Simulation summary

At the r2SCAN-D4//ωB97X-D3(BJ) level, cleavage of the C6F5–F bond in gas-phase C6F6 (parent molecule: hexafluorobenzene) (remark: not checked against measurements) shows a BDE(0 K) of 5.10 eV. At the HSE06 on r2SCAN geometries level, an In atom (bonded to 5 O at 2.02 to 2.22 Å) in a-In–Ga–Zn–O with cation ratio In:Ga:Zn = 2:1:1 (defect-free, quenched sample 4) (remark: such values missed their lab check, which had only other elements; a learned potential made the glass; the sign means little, as η is near 1) shows a ¹¹⁵In nuclear quadrupole coupling constant (C_Q) of 196 MHz.